First-principles data

- amorphous TiO2 with 4.1 OH/nm², reaction O-H* + HfCl4 → O-HfCl3* + HCl at a full inhibitor layer of pyridine (bound by pyridine + H* → C5H6N*; 1.4 per nm²), 1.46 nm² periodic slab model: r2SCAN+rVV10 (remark: not checked against measurements; from a constrained structure, not a true saddle; includes a rearrangement of the surface; one patch of a glass that a learned potential made; the reference layer relaxed to a lower form) transition-state energy (relative to the separated reactants) -1.37 eV, activation barrier (from the adsorbed state) 0.28 eV, shift of the transition-state energy by the inhibitor (inhibited less uninhibited surface, each at its best site) 0.11 eV
- amorphous Si2N2O, reaction Si-N + H2O → Si-OH + H-N of one molecule with one Si-N bond, at one 1.75 Å bond picked as typical, with the attacked Si bonded to 4 N, and the leaving N to 3 Si at angles of 109° and 121° to the bond: r2SCAN+rVV10 (remark: barely checked against measurements; a learned potential made the glass; probably about 0.2 eV too low, to judge by coupled cluster on molecules; the attacked bond doesn't fully break) transition-state energy (relative to the free gas and the empty glass) 2.06 eV, activation barrier (from the molecule's lowest state beside the bond) 2.44 eV
- amorphous SiO2 with 4.1 OH/nm², reaction Mo(CO)6 → Mo(CO)5* + CO at a full inhibitor layer of bis(dimethylamino)dimethylsilane (bound by SiMe2(NMe2)2 + H* → SiC4H12N* + C2H7N; 2.1 per nm²), less one molecule per cell,, 1.45 nm² periodic slab model: ωB97M-V//r2SCAN+rVV10 (remark: not checked against measurements; one patch of a glass that a learned potential made; the reference layer relaxed to a lower form; the slab has a lower form) transition-state energy (relative to the separated reactants) 0.65 eV, activation barrier (from the adsorbed state) 1.30 eV, shift of the transition-state energy by the inhibitor (inhibited less uninhibited surface, each at its best site) 0.43 eV, reaction energy (from the separated reactants to the adsorbed products) 0.45 eV, reaction energy (from the separated reactants to the separated products) 0.65 eV
- NH2/NH-terminated amorphous Si3N4 (4.3 NH2/nm², 4.3 NH/nm²), reaction [C5H7O2]* + Ru(EtCp)(dmpd) → dmpd* + [C5H7O2]Ru(EtCp) (Ru(EtCp)(dmpd) = (2,4-dimethylpentadienyl)(ethylcyclopentadienyl)ruthenium) at a full inhibitor layer of acetylacetone (enol) (bound by Hacac + NH2* → C5H7O2* + NH3; 3.4 per nm²), less one molecule per cell,, 1.16 nm² periodic slab model: rev-vdW-DF2//r2SCAN+rVV10 (remark: not checked against measurements; from a constrained structure, not a true saddle; its edge-sharing tetrahedra may be unusually reactive; one patch of a glass that a learned potential made; the slab has a lower form) transition-state energy (relative to the separated reactants) 6.29 eV
- Ru(0001) (clean surface), reaction Ru(chd)(CO)3 → Ru(chd)(CO)3* (between the inhibitors; Ru(chd)(CO)3 = tricarbonyl(1,3-cyclohexadiene)ruthenium) at a full inhibitor layer of 3-hexyne (bound by hexyne → C6H9* + ½ H2; 3.2 per nm²), less one molecule per cell,, 1.57 nm² periodic slab model: rev-vdW-DF2//r2SCAN+rVV10 (remark: not checked against measurements; the inhibitors move aside, over an unknown barrier; the top may be a constrained point on the way into the layer) transition-state energy (relative to the separated reactants) 0.23 eV, activation barrier (from the adsorbed state) 0.72 eV
- clean C54-TiSi2(001), reaction [C4H10O3P]* + Ru(tmm)(CO)3 → [C4H10O3P]Ru(tmm)(CO)2* + CO (Ru(tmm)(CO)3 = tricarbonyl(trimethylenemethane)ruthenium) at a full inhibitor layer of butylphosphonic acid (bound by BuPO3H2 → PC4H10O3* + H*; 3.8 per nm²), less one molecule per cell,, 1.57 nm² periodic slab model: r2SCAN+rVV10 (remark: not checked against measurements; an unconfirmed saddle; the slab has a lower form) transition-state energy (relative to the separated reactants) 1.05 eV, activation barrier (from the adsorbed state) 1.85 eV
- organosilicate glass (SiCOH) with 25% of the bridging O atoms replaced by CH2 (Si32C16O48H32 supercell), reaction Si-C + H2 → Si-H + H-C of one molecule with one Si-C bond, one typical bond, r = 1.88 Å, θ(Si–C–X) = 107°/108°/118°, nearest neighbors of attacked Si: 2 O and 2 C, of leaving C: 2 H and 2 Si: PBE0-D3(BJ) on r2SCAN+rVV10 geometries (remark: barely checked against measurements; the glass is a bond-switching model; other bonds change too; probably about 0.2 eV too low, to judge by coupled cluster on molecules) transition-state energy (relative to the free gas and the empty glass) 2.92 eV, activation barrier (from the molecule's lowest state beside the bond) 3.05 eV
- bare Cu(111), reaction Ru(EtCp)2 → Ru(EtCp)* + EtCp* (Ru(EtCp)2 = bis(ethylcyclopentadienyl)ruthenium) at a full inhibitor layer of methanesulfonic acid (bound by MeSO3H → CH3SO3* + ½ H2; 5.4 per nm²), less one molecule per cell,, 1.48 nm² cell: r2SCAN+rVV10 (remark: not checked against measurements; a surface atom is drawn up, over an unknown barrier; from a constrained structure, not a true saddle; the inhibitors move aside, over an unknown barrier; the reference layer relaxed to a lower form) transition-state energy (relative to the separated reactants) 2.32 eV, activation barrier (from the adsorbed state) 3.16 eV, shift of the transition-state energy by the inhibitor (inhibited less uninhibited surface, each at its best site) 2.45 eV
- silicon-rich amorphous SiN:H containing 13 at.% hydrogen (modeled as Si52N56H16), reaction Si-Si + H2O → Si-OH + H-Si of one molecule with one Si-Si bond, at a 2.58 Å bond chosen as representative, where the Si under attack is bound to 3 N and 1 Si and the departing Si to 3 N and 1 Si, the latter's back bonds at 100°, 117° and 123° to the bond: rev-vdW-DF2 on r2SCAN+rVV10 geometries (remark: barely checked against measurements; the glass is a bond-switching model; other bonds change too; probably about 0.2 eV too low, to judge by coupled cluster on molecules; the highest of 2 saddles) transition-state energy (relative to the free gas and the empty glass) 1.64 eV, activation barrier (from the molecule's lowest state beside the bond) 1.37 eV
- bare W(110), reaction Hf(OiPr)4 → C12H27HfO4* + H* (by C-H scission; Hf(OiPr)4 = tetraisopropoxohafnium) at a full inhibitor layer of bis(dimethylamino)dimethylsilane (bound by SiMe2(NMe2)2 → SiC4H12N* + C2H6N*; 1.3 per nm²), 1.48 nm² cell: r2SCAN+rVV10 (remark: not checked against measurements; an unconfirmed saddle; the inhibitors move aside, over an unknown barrier) transition-state energy (relative to the separated reactants) 0.45 eV, activation barrier (from the adsorbed state) 1.42 eV, shift of the transition-state energy by the inhibitor (inhibited less uninhibited surface, each at its best site) 3.80 eV
- clean TiN(100), reaction [C5H7O2]* + HfCl4 → Cl* + [C5H7O2]HfCl3* at a full inhibitor layer of acetylacetone (enol) (bound by Hacac → C5H7O2* + ½ H2; 3.4 per nm²), less one molecule per cell,, 1.78 nm² periodic slab model: rev-vdW-DF2//r2SCAN+rVV10 (remark: not checked against measurements; from a constrained structure, not a true saddle; the top may be a constrained point on the way into the layer) transition-state energy (relative to the separated reactants) -0.38 eV
- amorphous Al2O3 with 7.2 OH/nm², reaction O-H* + MoO2Cl2 → O-MoO2Cl* + HCl at a full inhibitor layer of iodoethane (bound by EtI + H* → C2H5* + HI; 4.5 per nm²), less one molecule per cell,, 1.11 nm² periodic slab model: rev-vdW-DF2//r2SCAN+rVV10 (remark: not checked against measurements; one patch of a glass that a learned potential made; the slab has a lower form) transition-state energy (relative to the separated reactants) -0.21 eV, activation barrier (from the adsorbed state) 0.63 eV, reaction energy (from the separated reactants to the adsorbed products) -0.62 eV, reaction energy (from the separated reactants to the separated products) -0.36 eV
- Si4O5N2 in non-crystalline form, reaction Si-O + H2O → Si-OH + H-O of one molecule with one Si-O bond, single typical site: bond length 1.61 Å, Si under attack with 3 O and 1 N neighbors, departing O with 2 Si neighbors and a bond angle of 149°: rev-vdW-DF2 on r2SCAN+rVV10 geometries (remark: barely checked against measurements; a learned potential made the glass; probably about 0.2 eV too low, to judge by coupled cluster on molecules) transition-state energy (relative to the free gas and the empty glass) 1.87 eV, activation barrier (from the molecule's lowest state beside the bond) 1.89 eV
- amorphous HfO2 with 6.7 OH/nm², reaction O-H* + HfCp(NMe2)3 → O-Hf(C5H5)(NMe2)2* + HNMe2 (HfCp(NMe2)3 = (cyclopentadienyl)tris(dimethylamido)hafnium) at a full inhibitor layer of ethanethiol (bound by EtSH + OH* → C2H5S* + H2O; 3.3 per nm²), 1.19 nm² periodic slab model: optB88-vdW//r2SCAN+rVV10 (remark: not checked against measurements; a surface atom is drawn up, over an unknown barrier; an unconfirmed saddle; one patch of a glass that a learned potential made) transition-state energy (relative to the separated reactants) -0.23 eV, activation barrier (from the adsorbed state) 0.91 eV, shift of the transition-state energy by the inhibitor (inhibited less uninhibited surface, each at its best site) 1.51 eV
- native oxide of tungsten, modeled as amorphous WO3 with 4.1 OH per nm², reaction O-H* + HfCp2Me2 → O-Hf(C5H5)2Me* + CH4 (HfCp2Me2 = bis(cyclopentadienyl)dimethylhafnium), 1.46 nm² periodic slab model: ωB97M-V//r2SCAN+rVV10 (remark: r2SCAN+rVV10 missed its lab check on barriers; a lower path may exist; one patch of a glass that a learned potential made) transition-state energy (relative to the separated reactants) -0.75 eV
- amorphous Ta2O5 with 4.7 OH/nm², reaction O-H* + Ru(tmm)(CO)3 → O-Ru(CO)3(tmm·H)* (Ru(tmm)(CO)3 = tricarbonyl(trimethylenemethane)ruthenium) at a full inhibitor layer of (dimethylamino)trimethylsilane (bound by SiMe3(NMe2) + H* → SiC3H9* + C2H7N; 3.9 per nm²), 1.27 nm² periodic slab model: ωB97M-V//r2SCAN+rVV10 (remark: not checked against measurements; a structure isn't fully relaxed; from a constrained structure, not a true saddle; one patch of a glass that a learned potential made; the slab has a lower form) transition-state energy (relative to the separated reactants) 5.50 eV, activation barrier (from the adsorbed state) 6.12 eV, shift of the transition-state energy by the inhibitor (inhibited less uninhibited surface, each at its best site) 5.26 eV
- borosilicate glass with four B to 15 Si (modelled as Si30B8O72), reaction B-O + HF → B-F + H-O of one molecule with one B-O bond, lowest found in a search over such bonds: r2SCAN+rVV10 (remark: barely checked against measurements; the glass is a bond-switching model; probably about 0.2 eV too low, to judge by coupled cluster on molecules) transition-state energy (relative to the free gas and the empty glass) 0.29 eV
- non-crystalline RuO2 skin on Ru(0001) carrying 3.8 OH groups per nm² (native oxide of ruthenium, modelled), reaction MoOCl4 → MoCl4* + O*, 1.57 nm² periodic slab model: optB88-vdW//r2SCAN+rVV10 (remark: r2SCAN+rVV10 missed its lab check on barriers; its electronic state is in doubt; one patch of a glass that a learned potential made; the reference surface relaxed to a lower form; the surface rearranged as it relaxed) transition-state energy (relative to the separated reactants) -1.26 eV
- H-containing amorphous SiOCN (11 at.% H, simulated as Si40O40N18C10H14), reaction Si-C + H2 → Si-H + H-C of one molecule with one Si-C bond, at one 1.98 Å Si–C linkage selected for a low-energy final state, target Si bonded to 3 O and 1 C, leaving C to 2 H and 2 Si, with Si–C–X angles of 101°, 102° and 140°: rev-vdW-DF2 on r2SCAN+rVV10 geometries (remark: barely checked against measurements; the glass is a bond-switching model; other bonds change too; probably about 0.2 eV too low, to judge by coupled cluster on molecules) transition-state energy (relative to the free gas and the empty glass) 2.15 eV, activation barrier (from the molecule's lowest state beside the bond) 2.31 eV
- Mo(110) (clean surface), reaction MoCl5 → MoCl4* + Cl* at a full inhibitor layer of methanethiol (bound by MeSH → CH3S* + ½ H2; 7.8 per nm²), less one molecule per cell,, 1.54 nm² periodic slab model: optB88-vdW//r2SCAN+rVV10 (remark: not checked against measurements; from a constrained structure, not a true saddle; the inhibitors move aside, over an unknown barrier) transition-state energy (relative to the separated reactants) -1.10 eV
- hydrogenated amorphous silicon carbonitride (a-SiCN:H, 21 at.% H, Si46N32C26H28 cell), reaction Si-N + H2O → Si-OH + H-N of one molecule with one Si-N bond, for one typical Si–N bond of length 1.81 Å, Si bound to 3 N and 1 C, departing N bound to 3 Si, Si–N–Si angles of 113° and 121° to this bond: rev-vdW-DF2 on r2SCAN+rVV10 geometries (remark: barely checked against measurements; the glass is a bond-switching model; other bonds change too; this glass's gap and easiest reactions may be those of defects; probably about 0.2 eV too low, to judge by coupled cluster on molecules; the highest of 2 saddles) transition-state energy (relative to the free gas and the empty glass) 1.61 eV, activation barrier (from the molecule's lowest state beside the bond) 1.84 eV
- H-free amorphous silicon oxycarbide with 9 at.% C (Si42C10O64 model), reaction Si-O + NH3 → Si-NH2 + H-O of one molecule with one Si-O bond, single typical site: bond length 1.66 Å, Si under attack with 3 O and 1 C neighbors, departing O with 2 Si neighbors and a bond angle of 129°: PBE0-D3(BJ) on r2SCAN+rVV10 geometries (remark: barely checked against measurements; the glass is a bond-switching model; probably about 0.2 eV too low, to judge by coupled cluster on molecules) transition-state energy (relative to the free gas and the empty glass) 1.31 eV
- hydroxylated m-ZrO2(-111) with 4.5 bridging OH/nm², reaction Ru(tmm)(CO)3 → Ru(tmm)(CO)2* + CO (Ru(tmm)(CO)3 = tricarbonyl(trimethylenemethane)ruthenium) at a full inhibitor layer of butylphosphonic acid (bound by BuPO3H2 + OH* → PC4H10O3* + H2O; 4.5 per nm²), less one molecule per cell,, 1.33 nm² periodic slab model: ωB97M-V//r2SCAN+rVV10 (remark: not checked against measurements; a surface atom is drawn up, over an unknown barrier; from a constrained structure, not a true saddle; the reference layer relaxed to a lower form) transition-state energy (relative to the separated reactants) 5.53 eV, activation barrier (from the adsorbed state) 6.19 eV, shift of the transition-state energy by the inhibitor (inhibited less uninhibited surface, each at its best site) 4.84 eV
- Zn2SiO4 in non-crystalline form, reaction Zn-O + H2O → Zn-OH + H-O of one molecule with one Zn-O bond, one 1.93 Å bond, chosen for its low-lying saddle point, between the attacked Zn (bonded to 4 O) and the leaving O (bonded to 1 Si and 2 Zn, at 107° and 117° to the bond): PBE0-D3(BJ) on r2SCAN+rVV10 geometries (remark: barely checked against measurements; a learned potential made the glass; other bonds change too; probably about 0.2 eV too low, to judge by coupled cluster on molecules; the search is unsure in glasses with a metal; the attacked bond doesn't fully break) transition-state energy (relative to the free gas and the empty glass) -0.74 eV